Computed values

PBEsol gives C2SiTi (P-4m2, #115) a volume of 11.6 Å³ per atom.
GW (G0W0 from HSE06) gives AlMgN3Si (P21, #4) a computed band gap of 6.47 eV.
HSE06 gives MgOZr3 (Pm-3m, #221) a longitudinal speed of sound in a polycrystal of 5.139 km/s, a transverse speed of sound in a polycrystal of 1.846 km/s and an elastic Debye temperature of 237.8 K.
MS0 predicts that ordered Ga0.5Al0.5P0.5Sb0.5 (P-4m2, #115) (pressurized to 6 GPa) has a volume of 22.7 Å³ per atom.
PET-OMat-S (machine-learned potential) predicts that Ga2MgTe4 (I-4, #82) has an elastic constant C44 of 22.49 GPa, a Poisson's ratio (Hill average) of 0.249, a longitudinal speed of sound in a polycrystal of 3.098 km/s, a transverse speed of sound in a polycrystal of 1.792 km/s and an elastic Debye temperature of 183.7 K.
PET-OMat-S (machine-learned potential) gives GeO3Zn ilmenite a volume of 10.3 Å³ per atom.
r2SCAN gives F6LiTa (Fm-3m, #225) (cell parameters taken from LiVF6) a static dielectric constant of 5.1.
PBEsol gives CuRhScSi (F-43m, #216) (remark: without LO-TO splitting) a highest zone-center phonon of 289 cm⁻¹.
WC predicts that stannite Cu2HgSiTe4 has a formation energy of 0.00 eV per atom.
r2SCAN gives HgIO6Y (P312, #149) (cell parameters taken from AcHgO6I) a lowest optical phonon at the zone centre (negative if imaginary) of 36.44 cm⁻¹, a mean electronic relative permittivity of 4.107 and a long-wavelength refractive index (mean over directions) of 2.027.
BEEF-vdW gives AgCsH3 (I4/mmm, #139) an electron effective mass of 1.11 electron masses.
PBEsol predicts that ordered Sn0.6Ge0.4 (Imm2, #44) has a lowest optical phonon at the zone centre (negative if imaginary) of 34.48 cm⁻¹.